Simulation summary

According to r2SCAN meta-GGA, MgLaRhSi2 (space group I-4m2, No. 119) has a mean atomic volume of 18.9 Å^3/atom.